When trigonal Mg3Be3SeTe5 (#156) is calculated with PBEsol, the compression modulus is 47 GPa.

We ran MACE-MPA-0 (machine-learned potential) on Sr3CaO4 (Cmmm) and found that its compression modulus is 88 GPa.